Computed values

* InGaZnO4 in a low-density amorphous state at 4.75 g/cm³, O atom (bonded to 1 Ga and 2 Zn; 3.95 Å from the defect) at an O vacancy (charge +2; the missing O was bonded to 1 In and 2 Ga; nearest metals In at 2.0 Å, Ga at 2.7 Å, Ga at 3.0 Å, Ga at 3.2 Å and Ga at 3.7 Å): LAK on r²SCAN geometries (remark: such values missed their lab check; a learned potential made the glass; includes a lasting rearrangement of the glass) nuclear quadrupole coupling constant C_Q of ¹⁷O 3.61 MHz